With r2SCAN+rVV10, we obtain for La5Ag2N2 (space group Ima2) a 2p orbital population per N atom (occupied states) of 3.9 and a mean energy of the filled nitrogen 2p states measured from the Fermi level of -2.89 eV.